Computed values

Compound & Space group & Case & Theory & Remark & Result & experiment \\
\hline
NbNiGe & Pnma & - & MACE-MPA-0 (machine-learned potential) & - & atomic volume 15 A^3/atom & - \\
Sc$_{5}$AlN$_{6}$ & P$\bar{3}$m1 & neutral missing N atom (site 3 of 3), 48-atom supercell, elemental reference states & LDA & doubtful: it includes the strain energy of another functional's geometry & defect formation energy 4.0 eV & - \\
GaAs (gallium(III) arsenide) & P4$_{2}$/mnm & (100) surface plane, 13.8 Å thick & r²SCAN & - & valence band maximum below the vacuum level 5.3 eV & GaAs (F-43m): ionisation energy = 5.4 eV (single crystal, (100) face, 298 K, photoemission yield spectroscopy) \\
SrRu$_{2}$GeP & I4mm & Pd-for-Ru substitution, 1/10 substitution & SevenNet-l3i5 (machine-learned potential) & - & substitution energy E$_{sub}$ -0.3 eV & - \\
PdCu$_{5}$Zn$_{6}$ & Cmmm & (010) surface plane, 5.7 Å thick & HSE06 & - & work function 4.3 eV & - \\
NbVMoSi$_{2}$ & Cmmm & - & HSE06 & - & near-Fermi-level density of states (DOS, window half-width ≈ 0.4 eV) 0.453 states/eV per atom; mixing energy relative to Nb$_{2}$MoSi$_{2}$ and V$_{2}$MoSi$_{2}$ in the P4/mbm structure 18.74 meV per atom & - \\
ZnSnGeO5 & C2/c & - & LDA & doubtful: it includes the strain energy of another functional's geometry & ΔE$_{f}$ -1.9 eV/atom & - \\
BaCa$_{2}$Ti$_{3}$F$_{18}$ & Immm & - & PBEsol & - & atomic volume 19 A^3/atom & - \\